crystal	system	functional	remark	change in s-orbital occupation in the atomic sphere relative to the same atom in the defect-free structure
amorphous oxide with a metal composition of In:Ga:Zn = 4:1:1	In atom (with a share of the trapped electrons; neighbours O at 2.05, 2.09, 2.41 and 2.50 Å; nearest metal In at 2.86 Å; 4.44 Å from the defect) at interstitial H (charge -1; as a hydroxyl; nearest metals Zn at 2.4 Å, In at 2.6 Å, In at 2.7 Å, In at 3.0 Å and In at 3.3 Å)	r2SCAN	a learned potential made the glass; metals trap two of the electrons, and in HSE06 such forms are almost never as stable as charge +1; includes a lasting rearrangement of the glass	0.15
amorphous Ga-Zn oxide (Ga:Zn = 5:1)	Ga atom (with a share of the trapped electrons; neighbours O at 1.87, 1.89 and 1.95 Å; nearest metal Ga at 2.43 Å; 1.6 Å from the defect) at an O vacancy holding one H (charge -1; as H on metal; the missing O was bonded to 3 Ga and 1 Zn; nearest metals Ga at 1.6 Å, Ga at 1.7 Å, Ga at 2.3 Å, Zn at 2.6 Å and Ga at 3.4 Å)	r2SCAN	a learned potential made the glass; metals trap two of the electrons	0.07